[HSE06] o-HfO2 [Pca21, no. 29], Ti_Hf–Sc_Hf complex, charge 0, spin 1/2, about C1 symmetry, nucleus: O with 1 Ti at 2.03 Å and 2 Hf at 2.08 to 2.16 Å, 2.56 Å from the atom with the most spin (remark: a lower, rearranged state exists; the electron may be partly the host's own): local p-channel spin population (PAW-sphere projection) = 0.057 electrons
[HSE06] 2H-AlN, Zr_Al–Zr_Al complex, charge +1, spin 1/2, about Cs symmetry, nucleus: N with 3 Al at 1.87 to 1.89 Å and 1 Zr at 2.09 Å, 2.09 Å from the atom with the most spin, mean of 2 alike: local p-channel spin population (PAW-sphere projection) = 0.018 electrons
[HSE06] zircon-type HfSiO4, H_i–Al_Si complex, charge -1, spin 1/2, about C1 symmetry, nucleus: O with 1 Si at 1.64 Å and 2 Hf at 2.15 to 2.19 Å, 2.1 Å from the atom with the most spin (remark: this charge is never the stable one): local p-channel spin population (PAW-sphere projection) = 0.041 electrons
[HSE06] α-quartz SiO2 [P3221], Mg on Si's site next to interstitial Na, charge 0, spin 1/2, about C1 symmetry, nucleus: O with 2 Si at 1.62 Å, 4.82 Å from the atom with the most spin: local p-channel spin population (PAW-sphere projection) = 0.011 electrons
[HSE06] wurtzite GaN [P63mc, no. 186], Fe_Ga–Ca_Ga complex, charge +1, spin 5/2, about Cs symmetry, nucleus: N with 3 Ga at 1.97 Å and 1 Ca at 2.31 Å, 5.3 Å from the atom with the most spin (remark: the ground state is unsure): local p-channel spin population (PAW-sphere projection) = 0.493 electrons
[HSE06] monoclinic ZrO2 [P21/c, no. 14], H_i–Ta_Zr complex, charge -1, spin 1/2, about C1 symmetry, nucleus: O with 2 Zr at 2.03 to 2.16 Å and 1 Ta at 2.07 Å, 2.07 Å from the atom with the most spin: local p-channel spin population (PAW-sphere projection) = -0.002 electrons
[HSE06] sinoite (Si2N2O), point defect Ni_Si, charge +1, spin 5/2, about C1 symmetry, nucleus: N with 2 Si at 1.75 Å and 1 Ni at 1.85 Å, 1.85 Å from the atom with the most spin: local p-channel spin population (PAW-sphere projection) = 0.503 electrons
[HSE06] A-La2O3, Sr_La–Si_La complex, charge +1, spin 1/2, about C1 symmetry, nucleus: O with 5 La at 2.61 to 2.81 Å and 3 O at 2.80 to 2.98 Å, with the most spin (remark: a lower, rearranged state exists): local p-channel spin population (PAW-sphere projection) = 0.691 electrons
[HSE06] α-Al2O3, Y_Al–La_Al complex, charge +2, spin 1, about C1 symmetry, nucleus: O with 2 Al at 1.88 to 1.95 Å, 1 O at 2.14 Å, 1 La at 2.22 Å and 1 Y at 2.26 Å, 6.04 Å from the atom with the most spin: local p-channel spin population (PAW-sphere projection) = 0.347 electrons
[HSE06] ordered Hf0.5Zr0.5O2 [Pc, no. 7], F_O–F_O complex, polar orthorhombic phase, Hf and Zr in alternate (001) planes, charge -1, spin 1/2, on the O site with 1 Hf and 2 Zr at a mean 2.11 Å and the O site with 1 Hf and 2 Zr at a mean 2.11 Å, about C1 symmetry, nucleus: O with 2 Hf at 2.04 to 2.07 Å and 2 Zr at 2.18 to 2.83 Å, 2.18 Å from the atom with the most spin (remark: this charge is never the stable one): local p-channel spin population (PAW-sphere projection) = 0.019 electrons
[HSE06] rutile GeO2 [P42/mnm], Ru on Ge's site, charge +1, spin 3/2, about D2h symmetry, nucleus: O with 2 Ge at 1.89 Å and 1 Ru at 1.94 Å, 1.94 Å from the atom with the most spin, mean of 2 alike: local p-channel spin population (PAW-sphere projection) = 0.059 electrons
[HSE06] MgO [Fm-3m, no. 225], Na_Mg–N_O complex, charge +3, spin 1/2, about C1 symmetry, nucleus: O with 5 Mg at 2.02 to 2.14 Å and 1 Na at 2.27 Å, 2.47 Å from the atom with the most spin: local p-channel spin population (PAW-sphere projection) = 0.058 electrons